Calculated properties

crystal; symmetry; method; result
barium orthostannate; Fddd; rigid-ion Morse (force field); "G_H 10.83 GPa; E_Hill 30.16 GPa; Poisson's ratio (Hill) 0.392; longitudinal wave speed c_L in a polycrystal 3.428 km/s; transverse wave speed c_T in a polycrystalline solid 1.442 km/s; Debye characteristic temperature from elastic data 176.5 K"
Hg5SSe4; I-4m2; PET-MAD-S 1.6 (machine-learned potential); "G_H 12.06 GPa; E_Hill 33.35 GPa; elastic stiffness coefficient c11 68.69 GPa; elastic stiffness coefficient c12 29.66 GPa; elastic stiffness coefficient c13 43.58 GPa; elastic stiffness coefficient c33 54.03 GPa"